Calculated properties

## F$_3$Ir in R$\bar{3}$c
PBEsol results
mean width of the phonons, as a share of their frequency, at 300 K by the Boltzmann equation in PBEsol: 2.3 %
lattice thermal conductivity in PBEsol at 300 K in the worst direction: 22.17 W/(m K)
ratio of the lattice thermal conductivity in PBEsol at 300 K in the best direction to that in the worst: 1.5
lattice thermal conductivity in its best direction at 300 K by the Boltzmann equation in PBEsol: 33.34 W/(m K)
free path beyond which half of the heat is carried at 300 K by the Boltzmann equation in PBEsol: 66.9 nm
mean lattice thermal conductivity with one isotope of each element at 300 K by the Boltzmann equation in PBEsol: 25.94 W/(m K)